Na3LuCl6 (R-3) by PBEsol => average electron effective mass 0.41 m₀